Computed values

P on Si's site with added H near the interface of SiO2 on the polar faces of 4H-SiC, 0.8 Å into the 4H-SiC from interface 1, the Si face, (0001), of 4H-SiC against SiO2 by TASK (remark: one site in one model; the same calculation in HSE06 missed its lab check) => transition level above valence band of 4H-SiC (+2/+1) 0.45 eV